Compound; Space group; System; Theory; Lattice constant a [Å]; Lattice constant b [Å]; Lattice constant c [Å]; Mean distance from the doped site to its 14 nearest neighbours [Å]; Change in volume per atom [%]
SrIn2; Cmcm, #63; strontium-site yttrium (YSr), 1 in 8; PBE; 5.074; 8.801; 8.023; 3.592; -1.883